Calculated properties

With DFT-HSE06, we obtain for B1 Si2 Ti6 in P-62m a calculated band gap of 0.00 eV.
Calculations on Ba1 Li2 O4 Ti1 in I-42m with DFT-HSE06 yield a calculated band gap of 6.14 eV.